Computed values

Q: What does DFT-PBEsol give for a (101)-oriented tetragonal Pd4RhTi5 surface in P4/mmm (t_film = 8.4 Å)?
A: The work function is 4.04 eV.

Task: estimate the TASK result for the point defect Al_Ge in monoclinic NaGeSbO5 in C2/c (1 out of 6).
Answer: net spin moment of the cell 1.003 μB and largest spin moment on one atom 0.139 μB